First-principles data

La2CdZnSbPO2 (#24) by DFT-PBEsol => energy of mixing from La2CdZnSb2O2 and La2CdZnP2O2 in the P-4m2 structure 19.90 meV/atom